Computed values

Crystal & Space group & Case & Functional & Result \\
\hline
tetragonal LaPdZnGe$_{2}$ & I$\bar{4}$m2 & - & DFT-PBEsol & lowest optical phonon frequency at Γ (imaginary shown as negative) 39.31 cm⁻¹ \\
trigonal Mg$_{2}$Al$_{2}$Te$_{4}$Se & P$\bar{3}$m1 & uniaxially strained by +0.5% along [1$\bar{1}$00] & r2SCAN+D3(BJ) & lowest optical phonon frequency at Γ (imaginary shown as negative) 28.54 cm⁻¹ \\
tetragonal bismuth copper oxysulfide & P4/nmm & - & DFT-r2SCAN & lowest optical phonon frequency at Γ (imaginary shown as negative) 42.14 cm⁻¹ \\
RuNi2Zn3 & P4/mmm & - & DFT-PBEsol & lowest optical phonon frequency at Γ (imaginary shown as negative) 123.0 cm⁻¹ \\
tetragonal LaMg$_{2}$Ag$_{4}$ & I4/mmm & - & PET-OMAD-S (machine-learned potential) & lowest optical phonon frequency at Γ (imaginary shown as negative) 62.55 cm⁻¹ \\
rock salt indium arsenide & Fm$\bar{3}$m & (001) plane strained biaxially by -1% & GFN1-xTB (tight binding) & lowest optical phonon frequency at Γ (imaginary shown as negative) 204.6 cm⁻¹ \\
rhombohedral SrMgAgZn & R3m & - & DFT-HSE06 & lowest optical phonon frequency at Γ (imaginary shown as negative) 72.95 cm⁻¹ \\
tetragonal ordered Mg$_{0.2}$Zn$_{0.8}$Se & I$\bar{4}$m2 & - & DFT-r2SCAN & lowest optical phonon frequency at Γ (imaginary shown as negative) 49.14 cm⁻¹; average ε$_{∞}$ 5.893; mean long-wavelength refractive index 2.428; signed birefringence (n$_{ε}$ − n$_{ω}$) -0.027 \\
trigonal Rh$_{3}$Hg$_{2}$Sb & P$\bar{3}$m1 & - & DFT-PBEsol & lowest optical phonon frequency at Γ (imaginary shown as negative) 59.92 cm⁻¹ \\
orthorhombic Ir$_{2}$NiCoAl$_{4}$ & Cmmm & - & MACE-MPA-0 (machine-learned potential) & lowest optical phonon frequency at Γ (imaginary shown as negative) 101.6 cm⁻¹ \\
hexagonal RbKNaP & P6$_{3}$mc & - & DFT-HSE06 & lowest optical phonon frequency at Γ (imaginary shown as negative) 52.50 cm⁻¹ \\
tetragonal BaAuSn$_{3}$ & I4mm & - & PET-OMat-S (machine-learned potential) & lowest optical phonon frequency at Γ (imaginary shown as negative) 44.71 cm⁻¹ \\
monoclinic RbNaMgO$_{2}$ & C2/c & at 10 gigapascals & DFT-r2SCAN & lowest optical phonon frequency at Γ (imaginary shown as negative) 74.37 cm⁻¹; average ε$_{∞}$ 2.864; mean long-wavelength refractive index 1.692 \\
orthorhombic K$_{2}$MgTe$_{2}$ & Ibam & in the K$_{2}$CdTe$_{2}$ lattice & DFT-PBEsol & lowest optical phonon frequency at Γ (imaginary shown as negative) 43.79 cm⁻¹; average ε$_{∞}$ 4.366; mean long-wavelength refractive index 2.089 \\
SnGeSi6 & Pm & - & vdW-DF2 & lowest optical phonon frequency at Γ (imaginary shown as negative) 59.43 cm⁻¹ \\
rhombohedral ordered In$_{0.25}$Al$_{0.75}$As$_{0.25}$Sb$_{0.75}$ & R3m & - & SevenNet-0 (machine-learned potential) & lowest optical phonon frequency at Γ (imaginary shown as negative) 36.31 cm⁻¹ \\